DFT results

Task: estimate the rev-vdW-DF2//r²SCAN+rVV10 result for the reaction [C6H13S]* + HfCl4 → Cl* + [C6H13S]HfCl3* at a full inhibitor layer of hexanethiol (bound by HexSH → C6H13S* + ½ H2; 5.7 per nm²), less one molecule per cell, on clean Ru(0001) surface (in-plane cell area 1.57 nm²) (remark: not checked against measurements).
Answer: E(adsorbed products) − E(separated reactants) -0.71 eV and reaction energy from the separated reactants to the separated products 2.17 eV

Q: What does RPBE//rev-vdW-DF2 give for the dissociation of adsorbed MoCl$_{2}$ into adsorbed MoCl and Cl on Mo(110) (remark: this method puts whole depositions too far uphill)?
A: The ΔE of reaction with adsorbates at infinite separation is 0.11 eV.